trigonal PtRb2Si2 (P-3m1, No. 164) was studied in HSE06@PBE, where its computed E_g^dir equals 0.481 eV.

rhombohedral ZnBeSe2 (R3m, No. 160) (+1% (0001) biaxial strain) was studied in PBEsol, where its G_Hill equals 36.71 GPa, its Young's modulus (Voigt–Reuss–Hill average) equals 93.17 GPa, its C11 equals 117.8 GPa, its C12 equals 40.97 GPa and its C13 equals 37.09 GPa.

Measurements on InP (F-43m) at ambient pressure find an electron mass of 0.08 m_e (300 K). cubic InP (F-43m, No. 216) (at p = 2 GPa) was studied in r2SCAN, where its CBM effective mass equals 0.08 m_0.

Within PBEsol, B1 NaH is found to have a longitudinal wave velocity of the polycrystalline aggregate of 5.951 km/s, a shear sound speed (polycrystalline) of 3.752 km/s and a θ_D^el of 513.2 K.

B1 RbF was studied in PBE (remark: doubtful), where its m_h* (harmonic average over directions) equals 2.801 m_0.

As measured, unstrained PbSe (cubic, Fm-3m) has a band gap of 0.27 eV (300 K). B1 PbSe (+4.5% strain along [001], no Poisson relaxation) was studied in HSE06@PBE, where its computed band-gap energy equals 0.7 eV.

Within PBEsol+D3(BJ), AuIn2 (Fm-3m) (+2% uniaxial strain along [110], other dimensions held) is found to have a N(E) within ~0.2 eV of E_F of 0.351 states/eV per atom and a mean magnitude of the group velocity on the Fermi surface of 11.38 10⁵ m/s.

tetragonal B2NP (P-4m2, No. 115) (+0.5% [001] uniaxial strain) was studied in PBEsol, where its average volume per atom equals 9 A^3/atom.